DFT results

tetragonal zirconia by MACE-MPA-0 (machine-learned potential) -> E − E(Pca21) 18.70 meV atom⁻¹
AgCuAl2 (Pmm2) by DFT-PBE -> min. optical phonon freq. at Γ (imag. as negative) 88.90 cm⁻¹